DFT results

formula; symmetry; system; functional; distance from Sn to its nearest atom (at the core, charge +2) [Å]; Löwdin charge of Sn (at the core, charge +2) [e]; distance of its best site from the core's centre (charge +2) [Å]; excess Voronoi volume of its best site in the clean core (charge +2) [%]
ZnO; P63mc, no. 186; Sn substituting for Zn at an a-type threading edge dislocation (TED), Burgers vector 1/3⟨11-20⟩, line along [0001], glide plane (1-100), core structure: 8 ring, one defect per 10.4 Å of line; r²SCAN; 2.03; 1.56; 2.1; 3.1